{"compound": "AgAu6", "space_group": "R-3, #148", "method": "r²SCAN", "N(EF) [per eV per atom]": 0.27}
{"compound": "SrZn11Ga", "space_group": "C2/m", "method": "r²SCAN", "average Bader volume per Sr atom [Å^3]": 17.9, "average Bader volume per Zn atom [Å^3]": 15.7, "average Bader volume per Ga atom [Å^3]": 17.3}